PBEsol predicts that Hf4TiCrC2N4 in Amm2 has an average distance from Cr to its 6 nearest neighbors of 2.202 Å.

r2SCAN gives Ti3AlCrN5 in Cm an average distance from Cr to its 6 nearest neighbors of 2.082 Å and an average distance from Al to its 6 nearest neighbors of 2.033 Å.

PBE gives TiCrV2O8 in C2/m an average distance from Cr to its 6 nearest neighbors of 2.007 Å and an average distance from Ti to its 6 nearest neighbors of 2.008 Å.